Calculated properties

zinc-blende indium phosphide, (V_In + V_P) complex, charge -2, atom: In with 4 P at 2.52 to 2.59 Å, 4.0 Å from the defect by r²SCAN => ground-state Bader charge of In 0.79 e, Bader charge difference Δq of In (defective minus pristine crystal) -0.03 e
fluorinated (111)-oriented bixbyite In₂O₃ surface with 3.4 μ-F per nm², surface In atom (bonded to 3 O and 3 F; 1.5 Å below the surface's top heavy atom) by r2SCAN on r2SCAN+rVV10 geometries => Bader charge on In in the ground state 2.00 e, final-state Bader charge of In, including the core-hole charge 2.46 e